Computed values

When LiPtAsO5 in P-1 is calculated with r2SCAN, for its lowest face, the surface formation energy per unit area is 0.17 J m-2 and the ionisation potential (IP) of the facet is 6.55 eV. When Ga2GeO5 in C2/m is calculated with r2SCAN, for its lowest face, the surface formation energy per unit area is 0.42 J m-2 and the ionisation potential (IP) of the facet is 7.40 eV. We ran r2SCAN, for its lowest face on AgBe3AlO5 in R3m and found that its surface formation energy per unit area is 1.33 J m-2 and its ionisation potential (IP) of the facet is 5.77 eV. We ran r2SCAN+rVV10, for its lowest face on Hg2In4O2SeS4Cl2 in Pm and found that its surface formation energy per unit area is 0.11 J m-2. When Li2AgSb in F-43m is calculated with r2SCAN, for its lowest face, the surface formation energy per unit area is 0.50 J m-2.